Computed values

BaSrZr2O6 [Imm2, no. 44] by r²SCAN -> calculated density 5.80 g/cc, decomposition energy ΔEd (compound minus competing phases) 13 meV atom⁻¹, cohesive energy Ec 6.81 eV per atom